With r2SCAN meta-GGA, we obtain for a Sc–C defect pair (ScSi–CSi) in 4H-SiC (global-minimum configuration found for each charge state) (remark: not checked against measurements) a relaxation volume at charge -1, Fermi level at the top of the valence band of -0.2 Å^3, a relaxation volume at charge -1, Fermi level at the bottom of the conduction band of -0.5 Å^3, a gradient of formation energy against tensile biaxial strain, (001) plane, charge -1, p-type limit (EF at VBM) of -25 meV/%, a strain sensitivity of the defect formation energy under [100] uniaxial tensile stress, signed minimum over orientations (q = -1, Fermi level at VBM) of -44 meV/% and a maximum strain derivative of the defect formation energy over orientations, uniaxial tension along [100], charge state -1, Fermi level at the VBM of 14 meV/%.